Simulation summary

Crystal; System; Method; Remark; Result
gas-phase reaction BCl2(dmp) → BCl2 + dmp; dmp: 3-dimethylaminopropyl; r²SCAN-D4//PBE0-D3(BJ); not checked against measurements; bond dissociation enthalpy (BDE) at 298 K 484.1 kJ/mol
gas-phase reaction Mo(EtCp)2H2 → Mo(EtCp)H2 + EtCp; -; r²SCAN-D4//PBE0-D3(BJ); "not checked against measurements; a ground state's spin is unsure"; bond dissociation enthalpy (BDE) at 298 K 462.1 kJ/mol
gas-phase reaction Ta(NtBu)F3 → Ta(NtBu)F2 + F; -; r²SCAN-D4//PBE0-D3(BJ); -; bond dissociation enthalpy (BDE) at 298 K 626.4 kJ/mol
gas-phase reaction Co(CO)2(NO)(N2) → Co(CO)2(NO) + N2; -; r²SCAN-D4//PBE0-D3(BJ); "this method missed its lab check; the functionals disagree widely; the program warned about an electronic state"; bond dissociation enthalpy (BDE) at 298 K 88.9 kJ/mol
gas-phase reaction OsO2 → OsO + O; -; ωB97M-V//PBE0-D3(BJ); "not checked against measurements; unsure, as CCSD(T) disagrees; spin-orbit coupling is treated only roughly; a ground state's spin is unsure"; "bond dissociation enthalpy (BDE) at 298 K 595.9 kJ/mol; reaction free energy at 298 K and 1 bar 560 kJ/mol; reaction free energy at 500 K and 1 bar 536 kJ/mol; reaction free energy at 700 K and 1 bar 510 kJ/mol"
gas-phase reaction GaMe2(OH) → GaMe2 + OH; -; ωB97M(2)//PBE0-D3(BJ); not checked against measurements; bond dissociation enthalpy (BDE) at 298 K 462.2 kJ/mol
gas-phase reaction SbCl3(thf) → SbCl3 + THF; thf: tetrahydrofuran; CCSD(T)//PBE0-D3(BJ); "not checked against measurements; a ligand is only loosely held"; bond dissociation enthalpy (BDE) at 298 K 43.3 kJ/mol
gas-phase reaction SbH2Me → SbH2 + Me; -; CCSD(T)//PBE0-D3(BJ); -; bond dissociation enthalpy (BDE) at 298 K 236.5 kJ/mol
the gas-phase reaction Ti(NMe2)3(OtBu) → Ti(NMe2)3 + OtBu; -; PBE0-D3(BJ); not checked against measurements; "bond dissociation enthalpy (BDE) at 298 K 430.6 kJ/mol; entropy change of the reaction at 298 K and 1 bar 176 J/(mol K)"
gas-phase reaction BHEt2 → BEt2 + H; -; ωB97M(2)//PBE0-D3(BJ); not checked against measurements; bond dissociation enthalpy (BDE) at 298 K 434.0 kJ/mol
gas-phase reaction PbMe4 → PbMe3 + Me; -; ωB97M(2)//PBE0-D3(BJ); -; bond dissociation enthalpy (BDE) at 298 K 245.6 kJ/mol
the gas-phase reaction InH2I → InHI + H; -; ωB97M-V//PBE0-D3(BJ); not checked against measurements; "bond dissociation enthalpy (BDE) at 298 K 288.9 kJ/mol; reaction free energy at 298 K and 1 bar 253 kJ/mol; reaction free energy at 500 K and 1 bar 229 kJ/mol; reaction free energy at 700 K and 1 bar 204 kJ/mol"
gas-phase reaction AlH3(thf) → AlH3 + THF; thf: tetrahydrofuran; PBE0-D3(BJ); this method missed its lab check; "bond dissociation enthalpy (BDE) at 298 K 102.7 kJ/mol; entropy change of the reaction at 298 K and 1 bar 141 J/(mol K)"
the gas-phase reaction TiF(OMe)3 → TiF(OMe)2 + OMe; -; r²SCAN-D4//PBE0-D3(BJ); not checked against measurements; bond dissociation enthalpy (BDE) at 298 K 399.9 kJ/mol
gas-phase reaction BeCl2 → BeCl + Cl; -; r²SCAN-D4//PBE0-D3(BJ); not checked against measurements; bond dissociation enthalpy (BDE) at 298 K 530.0 kJ/mol
gas-phase reaction TiH4 → TiH3 + H; -; ωB97M(2)//PBE0-D3(BJ); not checked against measurements; bond dissociation enthalpy (BDE) at 298 K 223.3 kJ/mol